CsCl-type FeSi, -1% biaxial strain in the (110) plane by GGA-PBEsol (remark: doubtful: the average over energy may be far from the value at the Fermi level itself, and can even change the other way) => density of states within about 0.2 eV of the Fermi energy 0.339 states/eV per atom
HfNb3S6Te2 (P3m1) by rVV10 (remark: without LO-TO splitting) => highest Γ-point phonon frequency 365 cm-1
MgZrIrIn (F-43m) by CAM-B3LYP => min. optical phonon freq. at Γ (imag. as negative) 135.2 cm-1
BaAg2AuZn (I4mm) by HSE06 hybrid DFT (remark: doubtful: it includes the strain energy of another functional's geometry) => formation energy per atom -0.29 eV per atom
CdBeSSe (Pmn21), +2.4% biaxial strain in the (001) plane by r2SCAN+D4 => mean clamped-ion dielectric constant 5.626, static refractive index n(0) averaged over directions 2.372
AgCuZn2 (Pmmn) by GGA-PBEsol => volume 13.8 Å³/atom
CdHg3O4 (Pm), +1% biaxial strain in the (010) plane by rVV10 (remark: without LO-TO splitting) => highest Γ-point phonon frequency 517 cm-1
EuMn2P2 (P-3m1), on the lattice of EuMn2As2 by r2SCAN meta-GGA (remark: doubtful) => min. optical phonon freq. at Γ (imag. as negative) 89.47 cm-1
SiGe3O8 (P-4), +2.4% biaxial strain in the (001) plane, other dimensions held by r2SCAN50 => theoretical minimum vertical band gap 10.03 eV, energy relative to the unstrained structure 3.126 meV/atom, average in-plane normal stress (+ tensile, − compressive) 1.277 GPa
AlB3N4 (P-43m), -1% uniaxial strain along [110] by PBEsol on HSE06 bands with spin–orbit coupling => directionally averaged electron mobility at 300 K 829.5 cm2/V·s, electron mobility μ_e in the loading direction at T = 300 K 693.8 cm2/V·s, average μ_e perpendicular to the stress direction at T = 300 K 897.4 cm2/V·s, p-type carrier mobility at 300 K (orientational average) 215.3 cm2/V·s, hole mobility along the stress direction at 300 K 392.4 cm2/V·s, average μ_h normal to the stress axis at 300 K 126.8 cm2/V·s
ZrGaInAl (Pmmm) by PET-MAD-S 1.6 (machine-learned potential) (remark: doubtful: it relaxed to a cell whose proportions differ from the given one's by over 8%) => incompressibility 85 GPa
LiLa2CuO2Se2 (P-4m2) by r2SCAN meta-GGA => static ε_r 17.9